Computed values

Formula, Space group, Theory, Result
MnNi4Zn3, No. 166, r2SCAN + spin-orbit coupling, "orbital moments (spins along c, Mn) 0.016 μB; orbital moments (spins along a, Mn) 0.018 μB"
MnNi3Al2, P-3m1, r2SCAN + spin-orbit coupling, "orbital moments (spins along c, Mn) 0.017 μB; orbital moments (spins along a, Mn) 0.015 μB"
RhPdPt6, No. 123, r2SCAN + spin-orbit coupling, "orbital moments (spins along c, Rh) 0.008 μB; orbital moments (spins along c, Pd) -0.011 μB; orbital moments (spins along a, Rh) 0.034 μB; orbital moments (spins along a, Pd) -0.029 μB"
MnNi4Ga, No. 12, r2SCAN + spin-orbit coupling, "orbital moments (spins along b, Mn) 0.017 μB; orbital moments (spins along [1 0 0.58], Mn) 0.016 μB"